Bi₂STe₂ (R-3m, rhombohedral), +3.6% (0001) biaxial strain, out-of-plane dimension fixed | PBE+D3(BJ) (remark: without LO-TO splitting) | top optical phonon 183 cm⁻¹
CoGeRuSi (P4mm, tetragonal), biaxial ε∥ = -3%, (110) plane | PBEsol | volume 12.2 Å³ per atom
HfO₈Si₃ (C2, monoclinic), uniaxial strain ∥ [001]: +0.8% | WC (remark: doubtful) | hole mass (harmonic mean over directions) 1.998 m_e
NbVC (P4/nmm) | MACE-MPA-0 (machine-learned potential) | energy of formation -0.44 eV per atom